Computed values

- Cu3ZnAl2 [Imma], (001) surface, 18.8 Å film: HSE06 near-Fermi-level density of states (DOS, window half-width ≈ 0.2 eV) 0.178 states/eV per atom
- MgGa(11$\bar{2}$0) [#187], d$_{slab}$ = 9.5 Å: r²SCAN (remark: doubtful) near-Fermi-level density of states (DOS, window half-width ≈ 0.2 eV) 0.369 states/eV per atom
- Ta4Se3S3 [Pm]: HSE06 near-Fermi-level density of states (DOS, window half-width ≈ 0.4 eV) 0.307 states/eV per atom
- hexagonal perovskite barium nickelate, O-site Br (Br$_{O}$), with 2.78% bromine: HSE06 calculated maximum gap around the Fermi energy 1.363 eV, calculated gap between the highest occupied and lowest unoccupied levels 0.860 eV, net spin magnetisation per cell 1 Bohr magnetons, largest single-site spin moment (m$_{max}$) 0.553 Bohr magnetons